Simulation summary

With DFT-HSE06, we obtain for a Na_Ga center in alpha-gallium mononitride (charge -1, spin 1/2, about Cs symmetry, nucleus: Ga with 4 N at 1.94 to 1.96 Å, 3.44 Å from the atom with the most spin, mean of 2 alike) a nuclear quadrupole coupling constant (NQCC) of gallium-69 of 4.15 MHz, a η_Q of 0.64, a net unpaired spin inside the atomic Voronoi polyhedron of -0.001 electrons and a PAW-sphere p spin population of the atom of -0.001 electrons.